First-principles data

Cu2Co9O11 in I-4m2; r2SCAN+U (remark: the magnetic order is undecided); magnetization M 0.09 μB per atom
Ca2ThO4 in Cmcm; hybrid DFT (HSE06); theoretical energy band gap 4.73 eV
Zn2Ni3TeO8 in R-3m; r2SCAN+U; E_form -1.41 eV atom⁻¹
LiNbO3-type FeInO3 in R3c; hybrid DFT (HSE06); maximum atomic magnetic moment μ_max 3.97 Bohr magnetons; μ0M 0.00 T; energetic preference for ferromagnetism over the lowest-lying alternative ordering -147 meV per magnetic atom